{"formula": "diamond-cubic Ge", "sg": "Fd-3m", "case": "As on Ge's site next to Sb on Ge's site, in its lowest form at each charge", "xc": "HSE06 hybrid DFT", "remark": "the pair may not be bound", "ΔE_f (q = +2, E_F = E_VBM) at a hydrostatic volume change ΔV/V_0 = -1.5% [meV]": 108, "ΔE_f (q = +2, E_F = E_VBM) at a hydrostatic volume change ΔV/V_0 = +1.5% [meV]": -104, "formation energy relative to the unstrained crystal at -2% biaxial strain in the (001) plane, most stable orientation, defect charge +2, Fermi energy at the valence band edge [meV]": 386, "formation energy relative to the unstrained crystal at +2% biaxial strain in the (001) plane, most stable orientation, defect charge +2, Fermi energy at the valence band edge [meV]": 170, "change in defect formation energy at -1% strain under uniaxial stress along [110] for charge state +2, most favorable orientation, Fermi level at the VBM [meV]": 180, "change in defect formation energy at +1% strain under uniaxial stress along [110] for charge state +2, most favorable orientation, Fermi level at the VBM [meV]": 40}
{"formula": "Cl-terminated Ge(001)-(2×1)", "case": "reaction SiH3(g) + Cl* → SiH3Cl(g) (abstraction by a radical) at a surface Sn atom next to Ge, surface supercell of 2.56 nm²", "xc": "r²SCAN+rVV10", "remark": "this method missed its lab check on barriers; no saddle was found", "activation barrier from the start of the path [eV]": 0.00, "overall barrier height, largest energy difference between any state and a later, higher one, counting desorption [eV]": 0.29}